Simulation summary

crystal; space group; method; result
TiTaCo3Ir; R3m; PET-OMat-S (machine-learned potential); lowest optical phonon at the zone centre (negative if imaginary) -72.64 cm⁻¹
KTaSe2; P63/mmc; HSE06; calculated band gap 1.1 eV